DFT results

crystal  space group  system  functional  enthalpy difference with respect to the P42/mmc structure [meV atom⁻¹]
TiF  F-43m  at 10 GPa  MACE-MPA-0 (machine-learned potential)  329.9